With r2SCAN+rVV10, we obtain for Mg3VS4 (P-6m2) a rigidity modulus of 59 GPa and a Young's modulus of elasticity of 143 GPa.
Calculations on La2Cu2O5 (Pna21) with r2SCAN+U yield a rigidity modulus of 36 GPa and a Young's modulus of elasticity of 98 GPa.
With r2SCAN+U, we obtain for La3TaV2O9 (P21/c) a formation energy per atom of -3.3 eV atom⁻¹.
Calculations on Ir2Ga3 (P-4c2) with r2SCAN, from the Fermi surface yield an average plasma frequency ωp of 3.04 eV.
With r2SCAN+rVV10, we obtain for Cu2H (P-3m1) a volume of 8 Å³ per atom.
With HSEsol, we obtain for ZnFeSe2 (R3m) a volume of 23 Å³ per atom.
With r2SCAN, we obtain for BaMg4Cd2 (P42/mnm) a rigidity modulus of 16 GPa and a Young's modulus of elasticity of 41 GPa.
With r2SCAN, we obtain for CaGeN2 (Pca2_1) a rigidity modulus of 79 GPa and a Young's modulus of elasticity of 199 GPa.